Task: estimate the LDA result for MnFeGe (P6₃/mmc, No. 194) (+0.5% equibiaxial strain in (0001)).
Answer: D(E) averaged from about 0.2 eV below to about 0.2 eV above EF 0.797 states/eV per atom, spin polarization ratio near the Fermi energy 4.12 %, largest on-site spin moment 2.024 Bohr magnetons, strain-induced change in total energy 0.911 meV atom⁻¹ and mean in-plane stress (negative in compression) 2.717 GPa

Q: What does PBEsol+SOC give for PbGe3 (P-4m2)?
A: The D(E) averaged from about 0.2 eV below to about 0.2 eV above EF is 0.123 states/eV per atom.

Q: What does revTPSS give for Mn₂NCl (P3m1, No. 156) (spins antiparallel between neighbouring (112̄0) planes)?
A: The D(E) averaged from about 0.2 eV below to about 0.2 eV above EF is 0.254 states/eV per atom and the largest on-site spin moment is 3.515 Bohr magnetons.

Task: estimate the r²SCAN result for TaNbCN (P4/mmm, No. 123) (biaxially strained by +2.4% in the (001) plane, cell otherwise fixed).
Answer: D(E) averaged from about 0.2 eV below to about 0.2 eV above EF 0.410 states/eV per atom, Fermi-surface average of vF 8.695 10⁵ m/s, strain-induced change in total energy 30.72 meV atom⁻¹ and mean in-plane stress (negative in compression) 17.79 GPa

Task: estimate the PBE result for WRuN₂ (P6₃/mmc, No. 194).
Answer: D(E) averaged from about 0.2 eV below to about 0.2 eV above EF 0.752 states/eV per atom

Task: estimate the PBEsol result for TiTa₂CN₂ (P3̄m1, No. 164).
Answer: D(E) averaged from about 0.2 eV below to about 0.2 eV above EF 0.400 states/eV per atom, direction-averaged Drude plasma frequency 8.309 eV, basal-plane Drude plasma energy ħω_p 8.304 eV, bare c-axis plasma frequency ωp,c 8.319 eV, direction-averaged ρλ 6.068 10⁻¹⁶ Ω m² and resistivity–mean free path product in the basal plane 6.046 10⁻¹⁶ Ω m²

Task: estimate the LDA result for TaNbP2 (P3m1) (remark: doubtful).
Answer: D(E) averaged from about 0.2 eV below to about 0.2 eV above EF 0.401 states/eV per atom

Q: What does PBEsol give for WRu₆ (I4/mmm, No. 139)?
A: The D(E) averaged from about 0.2 eV below to about 0.2 eV above EF is 1.038 states/eV per atom.

Task: estimate the r²SCAN result for Pt₂Ni₂SiGe₃ (Pm, No. 6).
Answer: D(E) averaged from about 0.2 eV below to about 0.2 eV above EF 0.300 states/eV per atom

Q: What does PBE give for InNaO (P4/mmm, No. 123) (biaxially strained by +2% in the (001) plane, cell otherwise fixed)?
A: The D(E) averaged from about 0.2 eV below to about 0.2 eV above EF is 0.217 states/eV per atom and the Fermi-surface average of vF is 5.681 10⁵ m/s.

Task: estimate the PBEsol result for MoN (P6₃mc, No. 186).
Answer: D(E) averaged from about 0.2 eV below to about 0.2 eV above EF 0.711 states/eV per atom, Fermi-surface average of vF 3.770 10⁵ m/s and E − E(NiAs-type) 320.7 meV atom⁻¹

Task: estimate the PBEsol result for SnGe₂Si₅ (P3m1, No. 156) (-1.6% equibiaxial strain in (0001)).
Answer: D(E) averaged from about 0.2 eV below to about 0.2 eV above EF 0.141 states/eV per atom

Q: What does WC give for La2TiRuO6 (P4/mmm)?
A: The D(E) averaged from about 0.2 eV below to about 0.2 eV above EF is 0.278 states/eV per atom.

Q: What does r2SCAN+rVV10 give for LaInN2 (P4/mmm) (at 12 GPa)?
A: The D(E) averaged from about 0.2 eV below to about 0.2 eV above EF is 0.178 states/eV per atom.

Q: What does PBEsol give for NiCu₂Zn (P4/mmm, No. 123) (under uniaxial strain of +1.5% in the [001] direction)?
A: The D(E) averaged from about 0.2 eV below to about 0.2 eV above EF is 0.285 states/eV per atom, the strain-induced change in total energy is 0.994 meV atom⁻¹ and the uniaxial tensile stress (negative in compression) is 1.936 GPa.

Task: estimate the r²SCAN result for Mn2CoPd (P4/mmm).
Answer: D(E) averaged from about 0.2 eV below to about 0.2 eV above EF 0.343 states/eV per atom, Fermi-surface average of vF 5.458 10⁵ m/s, spin polarization ratio near the Fermi energy 20.78 % and largest on-site spin moment 3.735 Bohr magnetons